First-principles data

Crystal, Space group, System, Theory, Remark, CBM depth below vacuum [eV]
Ga₂MgO₆Te (111̄) surface, C2/c, "terminated by GaO over MgO, from the bulk band edges", r2SCAN meta-GGA, -, 2.90
CdSSeZn (101̄0) surface, P3m1, "terminated by CdSe over ZnS, from the bulk band edges", r2SCAN meta-GGA, -, 4.25
SrZnV2O7, P21/c, "(100) surface, ending in O over O and SrZnVO2, from the bulk band edges", r2SCAN meta-GGA, -, 4.47
GeAs2Se4, R-3m, "(10-14) surface, ending in Se over As, from the bulk band edges", HSE06 hybrid DFT, -, 4.26
GeS₄Sc₂ (001) surface, Pnma, "terminated by S over Ge, from the bulk band edges", HSE06 hybrid DFT, -, 4.23
Ba2Ag2CoO2Se2, I4/mmm, "(001) surface, ending in half a plane of Se over Ba, from the bulk band edges", r2SCAN meta-GGA, -, 3.55
Eu2PdH4, Pnma, "(100) surface, ending in half a plane of Eu2H2 over Eu, 3 H, Pd, Pd, 3 H, Eu and Eu2H2, from the bulk band edges", HSE06 hybrid DFT, "The ionisation energy lies outside the usual range, so it may be wrong", 0.82
Ga₂GeS (101) surface, I4̄2d, "terminated by half a plane of Ga over S, Ga and S, from the bulk band edges", r2SCAN meta-GGA, -, 3.80
CrInS₄Zn (110) surface, Imma, "terminated by half a plane of Zn over S, from the bulk band edges", r2SCAN meta-GGA, -, 4.59
BiHf₂InPd₂ (101) surface, I4̄2d, "terminated by Pd over HfBi, Pd and HfIn, from the bulk band edges", HSE06 hybrid DFT, -, 3.64
Ruddlesden-Popper Ba₂O₄Sn (110) surface, I4/mmm, "terminated by half a plane of O over Ba₂SnO₂, from the bulk band edges", r2SCAN meta-GGA, -, 2.41
weberite-type La₃O₇Ta (110) surface, Cmcm, "terminated by half a plane of O over 2 O and La, from the bulk band edges", r2SCAN meta-GGA, -, 1.66
γ-CuMoO₄ (011̄) surface, -, "terminated by 3 O over 3 Mo, from the bulk band edges", HSE06 hybrid DFT, -, 5.35
LaO₆RhSr₃ (112̄0) surface, R3̄c, "terminated by 2 Sr over 2 O, from the bulk band edges", HSE06 hybrid DFT, -, -0.05
PRhSb (001) surface, P2₁/c, "terminated by Sb over P, from the bulk band edges", HSE06 hybrid DFT, -, 4.26
BaCaCuO₃ (111̄) surface, C2/m, "terminated by Ca over 2 O, from the bulk band edges", r2SCAN meta-GGA, -, 2.34
Cu₂O₅S₂Sc₂Sr₃ (101) surface, I4/mmm, "terminated by ScO over O, from the bulk band edges", HSE06 hybrid DFT, -, 1.42
BaSi2O5, Pnma, "(110) surface, ending in O over O and SiO, from the bulk band edges", HSE06 hybrid DFT, -, 1.86
S₂SnSr (010) surface, P2₁/c, "terminated by SrSnS over S, from the bulk band edges", HSE06 hybrid DFT, -, 2.16
VSbO4, I41md, "(101) surface, ending in half a plane of O over SbO2, from the bulk band edges", HSE06 hybrid DFT, -, 4.30
Ca₆HfO₈ (210) surface, Fm3̄m, "terminated by HfO₂ (out of Ca₂HfO₂) over O, from the bulk band edges", r2SCAN meta-GGA, -, 0.75
Ba5Bi3, P63/mcm, "(0001) surface, ending in half a plane of Ba over Ba3Bi3, from the bulk band edges", HSE06 hybrid DFT, -, 1.96
Br₂Sr (100) surface, Pnma, "terminated by Br over Br and Sr, from the bulk band edges", HSE06 hybrid DFT, -, 1.81
Ba₂BiLaO₆ (111̄) surface, C2/m, "terminated by O over 2 Ba, from the bulk band edges", r2SCAN meta-GGA, -, 1.71
AgBSe₂ (101) surface, I4̄2d, "terminated by Ag over Se, from the bulk band edges", r2SCAN meta-GGA, -, 2.82
CaO₂ (111) surface, C2/c, "terminated by O over Ca, O and O, from the bulk band edges", HSE06 hybrid DFT, -, 0.16
rhombohedral double perovskite La₂MnNiO₆ (112̄0) surface, -, "terminated by O over O and O, from the bulk band edges", HSE06 hybrid DFT, -, 3.85
C₂CoO₆Sr (102̄) surface, P1̄, "terminated by O over O and SrCoC₂O₂, from the bulk band edges", r²SCAN+U, -, 2.34
GeO₄Si (011̄1) surface, P3₁21, "terminated by half a plane of GeO₂ over GeO₂ and Si, from the bulk band edges", r2SCAN meta-GGA, -, 3.37
Bi₂Pd₄Sb₂Zr₃ (100) surface, I4̄2m, "terminated by 2 Pd over Zr₃Bi₂Sb₂, from the bulk band edges", HSE06 hybrid DFT, -, 3.58
MgCd2ZnSe4, I-4, "(001) surface, ending in Cd (out of MgCd) over 2 Se, from the bulk band edges", HSE06 hybrid DFT, -, 3.83
Ca5P8, C2/m, "(010) surface, ending in Ca over Ca and 2 P, from the bulk band edges", HSE06 hybrid DFT, -, 2.04